Computed values

TaNbCu3Al3 in P4mm (+3% biaxial strain in the (001) plane) was studied in PET-OMAD-S (machine-learned potential) (remark: without LO-TO splitting), where its highest Γ-point phonon frequency equals 313 cm-1.

trigonal Al2GaPAs2 in P3m1 (+2.4% biaxial strain in the (0001) plane, other dimensions held) was studied in r²SCAN, where its total energy per atom referenced to zero strain equals 14.91 meV/atom and its mean biaxial stress (tension positive) equals 4.337 GPa.

B19 AuTi martensite (-3% biaxial strain in the (100) plane) was studied in PBEsol, where its magnetic moment per atom equals 0.14 μ_B/atom.

Within LDA, tetragonal SnNiCa in P4/nmm (on the lattice of CaNiGe) is found to have a DOS within ~0.2 eV of E_F of 0.669 states/eV per atom.

Within OFR2, CrNi4 in I4/m is found to have a DOS within ~0.4 eV of E_F of 1.339 states/eV per atom.

Within r²SCAN+D3(BJ)-ATM, orthorhombic PdBa2O4 in Cmmm is found to have a heat of formation of -1.83 eV/atom.

monoclinic Al3GaN3P in Cm was studied in PET-MAD-S 1.6 (machine-learned potential) (remark: without LO-TO splitting), where its highest Γ-point phonon frequency equals 675 cm-1.

Within TM, trigonal RuZrI6 in P31m (remark: doubtful: it includes the strain energy of another functional's geometry) is found to have a heat of formation of -0.89 eV/atom.

tetragonal rubidium aluminate in I-42d was studied in LDA, where its electron band mass equals 0.38 mₑ.

rhombohedral Ge5S4Te in R-3m was studied in PET-OMat-S (machine-learned potential), where its VRH shear modulus G equals 34.46 GPa, its VRH Young's modulus equals 86.05 GPa, its elastic constant C11 equals 98.53 GPa, its elastic constant C12 equals 30.40 GPa, its elastic constant C13 equals 41.87 GPa and its elastic constant C33 equals 88.03 GPa.

Within PET-OMat-S (machine-learned potential), tetragonal InNbTi in I4mm (remark: doubtful: the cell is unstable against strain in DFT) is found to have an elastic constant C11 of 125.3 GPa, an elastic constant C12 of 138.9 GPa, an elastic constant C13 of 88.48 GPa, an elastic constant C33 of 149.5 GPa and an elastic constant C44 of 70.83 GPa.

Within SG4, ZnTiN2 in I-42d is found to have a hole effective mass m_h* harmonically averaged over directions of 0.938 mₑ.

rhombohedral In6Au2CuPd3 in R-3 was studied in r²SCAN, where its DOS within ~0.4 eV of E_F equals 0.400 states/eV per atom.

Within PET-MAD-S 1.6 (machine-learned potential), tetragonal SnZnBaSi2 in I-4m2 is found to have a volume of 23.4 Å^3/atom.

cubic Mg4SiGeO8 in F-43m was studied in r²SCAN, where its heat of formation equals -2.79 eV/atom.

Within PBEsol, orthorhombic Al2B3As3Sb2 in Imm2 (at 16 GPa) is found to have a volume of 16.3 Å^3/atom.

tetragonal ZnMgGeS4 in I-4 was studied in G0W0+BSE, where its real part of the complex refractive index at 589 nm with excitonic effects equals 2.354.

AgCuFe2O4 in P-6m2 was studied in HSE06 (remark: doubtful: the run may have ended in a false, metastable or unconverged electronic or spin state), where its volume equals 10.7 Å^3/atom.

Within SevenNet-l3i5 (machine-learned potential), trigonal Sr2CN2F2 in P-3m1 is found to have a bulk modulus K of 59 GPa.

rhombohedral TaLaSr2O6 in R-3 was studied in B3LYP (remark: without LO-TO splitting), where its highest Γ-point phonon frequency equals 766 cm-1.

Within HISS, orthorhombic PbPd2Ca in Immm is found to have a calculated bandgap energy of 0.00 eV.

Within PBEsol, cubic AgAuCaSr in F-43m is found to have a bulk modulus K of 44 GPa.

Mn3Ga2Al in Cmmm was studied in HSE06 (remark: doubtful), where its VRH shear modulus G equals 39.33 GPa, its VRH Young's modulus equals 98.28 GPa, its ν (Hill average) equals 0.249, its longitudinal sound velocity v_l (polycrystalline) equals 4.548 km/s, its transverse elastic wave velocity in the polycrystal equals 2.628 km/s and its θ_D from the mean sound velocity equals 344.0 K.

NbHfTaC3 in Imm2 was studied in HSE06, where its heat of formation equals -0.85 eV/atom.